DFT (r2SCAN) run on N occupying a lattice site of Si with additional H near the interface between a film of Si4O5N2 and its Si(001) substrate, depth in Si = 7.3 Å, relative to interface 1 (remark: one site in one model; the passivant doesn't stay bonded at the defect; not checked against measurements) finished: Eb (positive if bound) vs. H_i at a depth of 5.5 Å in Si, at EF = Ev(Si) = 1.47 eV, binding energy relative to interstitial H at a depth of 5.5 Å in the Si (positive if bound) with the Fermi level at Si midgap = 1.85 eV, binding energy relative to interstitial H at a depth of 5.5 Å in the Si (positive if bound) with the Fermi level at the Si conduction band minimum = 1.83 eV